Calculated properties

1. Ba1 H8 Pd1 Pt1 Sr1 in Cm: LAK (remark: doubtful: it includes the strain energy of another functional's geometry) enthalpy of mixing ΔH$_{mix}$ from the C2/m end members Ba$_{2}$PdPtH$_{8}$ and Sr$_{2}$PdPtH$_{8}$ 2.411 meV/atom